DFT results

(0001)-oriented wurtzite-phase ZnO, surface-hydroxylated to 5.6 bridging OH groups/nm², surface Zn atom (bonded to 3 O, and to N of the adsorbate; 1.2 Å below the adsorbate-free surface's top heavy atom) beside the adsorbed product of the step O-H* + SnMe(NMe2)3 → O-SnMe(NMe2)2* + HNMe2, θ = 0.92 nm⁻² / PBEsol ΔSCF on r2SCAN+rVV10 geometries (remark: its lab check passed, but had no case like this; the slab has an unscreened polarization field; the slab's own field lowers the top's lines by roughly 0.2 eV against the substrate's; the product may have lower forms) / ΔBE(Zn 2p3/2) vs. the substrate peak: 0.01 eV
hydroxyl-terminated α-Al2O3(0001) (15.3 μ-OH/nm²), band of the antisymmetric Al-O stretch of OH bonded to two Al (mixed with the bend of OH bonded to two Al; one mode per cell) at the reacting site before the step O-H* + (O)2HfCl2* → (O)3HfCl* + HCl (earlier: HfCl4 binds at O-H and loses Cl as HCl, then the grafted group loses Cl as HCl to another O-H), in-plane cell area of 1.4 nm² / r2SCAN+rVV10 (remark: not checked against measurements; less sure, as it couples to atoms that were held) / infrared intensity I⊥ (per cell, field perpendicular to the surface plane): 1.8 km/mol
2×1-reconstructed Ge(100) with each dimer atom terminated by one H, reaction Ge-H* + Zr(NMe2)4 → Ge-Zr(NMe2)3* + HNMe2 (ligand exchange on a hydrogen-ended surface), A = 1.28 nm² per surface cell / r2SCAN+rVV10 / R(H-N) in the transition-state geometry, new bond: 1.49 angstrom / R(Zr-Ge) in the transition-state geometry, new bond: 4.42 angstrom / TS bond length of the Ge–H bond that is cleaved: 1.72 angstrom / TS bond length of the Zr–N bond that is cleaved: 2.16 angstrom / lower bound on the imaginary mode frequency at the first-order saddle point: 677 cm⁻¹
V_O in a-In-Ga-Sn-O (In:Ga:Sn = 4:1:1), electron chemical potential at the CBM, ½O2 as the reservoir / DFT-r2SCAN (remark: a learned potential made the glass; not checked against measurements) / standard deviation of the formation energy over sites, charge state +2: 0.77 eV
amorphous HfF4, ligand transfer F* + B(CH3)3 → CH3* + BF(CH3)2, which hands CH3 to a top Hf atom (originally bonded to 6 F), surface area of 1.39 nm² per cell / RPBE//r2SCAN+rVV10 (remark: r2SCAN+rVV10 missed its lab check on barriers; a lower path may exist; one site of one small amorphous model) / activation barrier relative to the adsorbed state: 1.15 eV / TS energy relative to separated reactants: 1.28 eV / Ea,rev (from the adsorbed products): 0.07 eV / Ea,overall (largest rise from any state to a later one, incl. desorption): 1.28 eV
gas-phase ligand-exchange reaction SiH3OCH3 + AlH3 → SiH4 + AlH2(CH3O) / transition-state theory with Eckart tunneling on ωB97M-V//ωB97X-D3(BJ) (remark: not checked against measurements; overstated, as the saddle lies below the reactants) / log10 of the fraction of collisions leading to reaction at 100 °C (high-pressure limit): 0.0 / log10 of the fraction of collisions leading to reaction at 200 °C (high-pressure limit): -0.3 / log10 of the fraction of collisions leading to reaction at 300 °C (high-pressure limit): -0.8 / log10 of the fraction of collisions leading to reaction at 400 °C (high-pressure limit): -1.3
the reaction Al(CH3)F2* → AlF2* + CH3* on Pt(111) / harmonic transition-state theory on RPBE//rev-vdW-DF2 / common logarithm of the rate constant of the back reaction in s⁻¹ per site, at 300 °C and unit coverages: 8.1 / log10 γ at 300 °C, γ = reaction probability per gas-surface collision: 0.0
low-cristobalite SiO2(101) (single-silanol coverage: 4.9 nm⁻²), band of the C-C stretch of CH3 bonded to C (mixed with the rock of CH3 bonded to C; one mode per cell) at the reacting site before the step O-Ru(EtCp)* + N2H4 → O-Ru(NHNH2)* + EtCpH (earlier: Ru(EtCp)(dmpd) binds at O-H and loses dmpd as Hdmpd; dmpd = 2,4-dimethylpentadienyl), in-plane cell area of 1.6 nm² / rev-vdW-DF2 / average interatomic distance in the bonds that stretch: 1.529 angstrom
diamond(111) with a full monolayer of H on the top C atoms, one each, etch step (*C)2CH2 + H(g) → (*C)CH3 + *C• (H• breaking the C-C back bond; once the site has reacted with 1 H2), surface area of 0.88 nm² per cell / RPBE//r2SCAN+rVV10 (remark: r2SCAN+rVV10 missed its lab check on barriers; semilocal DFT tends to lower or remove radicals' barriers) / activation barrier relative to the adsorbed state: 0.95 eV / TS energy relative to separated reactants: 1.00 eV / overall energy barrier (largest energy rise from any state to any later state): 1.00 eV
Ta(CH3O)4(NH)* → Ta(CH3O)4* + NH* on the N-terminated ε-TaN(10-11) surface / optB88-vdW//rev-vdW-DF2 (remark: this method puts whole depositions too far uphill) / ΔE_rxn (species adsorbed separately): -1.00 eV
clean Ta(110), reaction Me* + H* → CH4 (ligand's removal by adsorbed hydrogen; following CH4 → Me* + H*), A = 1.23 nm² per surface cell / r2SCAN+rVV10 / ΔZPE‡: 0.00 eV / zero-point vibrational contribution to the energy of reaction to the separated products: 0.11 eV
amorphous Ga2O3, O atom (bonded to 3 Ga; 2.79 Å from the defect) at an O vacancy (charge +2; the missing O was bonded to 3 Ga; nearest metals Ga at 1.9 Å, Ga at 2.2 Å, Ga at 2.9 Å, Ga at 3.0 Å and Ga at 3.2 Å) / DFT-r2SCAN (remark: such values missed their lab check; a learned potential made the glass; includes a lasting rearrangement of the glass) / ¹⁷O quadrupole coupling constant (C_Q): 5.26 MHz / quadrupole asymmetry parameter η: 0.27
monolayer of NbOI2-type TaOFCl (Cl and F on alternate bridges, with the metals paired across Cl), geometry optimization started from a polar phase / DFT-r2SCAN (remark: the same calculation in r2SCAN+rVV10 missed its lab check; it has no polar well) / metal-site polar displacement along the M–O chains: 0.000 angstrom
V_O near the HfSiO4/Si(001) interface, 2.9 Å into amorphous HfSiO4 from interface 2, the lower (001) face of Si against HfSiO4, site bonded to 3 Hf / DFT-HSE06 (remark: one site in one model; the carrier is trapped on other atoms nearby) / net spin magnetic moment in charge state +1: 1 μ_B / minimum Hf–Hf distance across the vacancy (q = +1): 3.25 angstrom / max. Hirshfeld spin per atom (Si, q = +1): 0.44 μ_B
amorphous In-Ga-Zn oxide (In:Ga:Zn = 1:4:1), O atom (bonded to 1 In and 3 Ga; 3.35 Å from the defect) at an O vacancy (charge 0; the missing O was bonded to 1 In and 2 Ga; nearest metals Ga at 1.8 Å, In at 1.8 Å, Ga at 2.6 Å, Ga at 3.3 Å and Ga at 3.3 Å) / DFT-r2SCAN (remark: such values missed their lab check; a learned potential made the glass) / ¹⁷O quadrupole coupling constant (C_Q): 2.56 MHz / quadrupole asymmetry parameter η: 0.46
Al3GaP4 (space group P-43m), W_Al defect, ordered alloy / DFT-HSE06 (remark: spin-orbit coupling matters here, and is left out; less sure for a partly filled d or f shell) / donor level (0/+) above Ev: 1.42 eV / donor level (0/+) below Ec: 0.89 eV / acceptor level (-/0) above Ev: 2.14 eV / acceptor level (-/0) below Ec: 0.16 eV